DFT results

β-Mg₂Si, +2.4% strain along the [111] axis, no transverse cell relaxation by GGA-PBEsol => ΔE vs. the undeformed cell 3.935 meV/atom, uniaxial normal stress (compression negative) 2.625 GPa
Pb₂FeAsO₆ (No. 225) by LAK (remark: not the ground state) => total magnetic moment per atom 0.50 μB/atom
MoIrSi (No. 62), fixed MoCoSi cell by HSE06 hybrid DFT => DOS near E_F (about ±0.4 eV) 0.418 states/eV per atom
ScNi₂ (No. 227) by LDA (VWN) => DOS near E_F (about ±0.2 eV) 0.704 states/eV per atom
K₄Au₂PBi (No. 38), -1% uniaxial deformation along [100] by PET-OMAD-S (machine-learned potential) => mean atomic volume 31.2 Å³ per atom
GeSiO4 (F-43m) by GGA-PBEsol (remark: without LO-TO splitting) => top zone-centre optical mode 1140 cm⁻¹
PtSi₄ (No. 68), at a pressure of 7.5 GPa by r2SCAN meta-GGA => DOS near E_F (about ±0.2 eV) 0.092 states/eV per atom
NiZr4N5 (I4/m) by MS0 => total magnetic moment per atom 0.18 μB/atom
gamma-Bi₂Sn₂O₇ by GGA-PBEsol => effective mass of electrons 0.38 m0
InSiO₃ (No. 162), -3% uniaxial deformation along [1-100] by r2SCAN meta-GGA => mean atomic volume 13.4 Å³ per atom
Cs₃RbOI₂ (No. 71) by AM05 => effective mass of electrons 0.34 m0
La₃O (No. 182) by HSE06 hybrid DFT => mean atomic volume 28.1 Å³ per atom
C₂N₂Te₃ (No. 62), +3.6% isotropic strain within the (100) plane by r2SCAN+D3(BJ) => effective mass of electrons 0.62 m0
VRu (No. 74) by PET-OMat-S (machine-learned potential) => bulk modulus B 234 GPa
Ag₆PO₅Br (No. 216) by r2SCAN meta-GGA (remark: without LO-TO splitting) => top zone-centre optical mode 972 cm⁻¹
BaScRhO₆ (No. 149) by BLYP => total magnetic moment per atom 0.22 μB/atom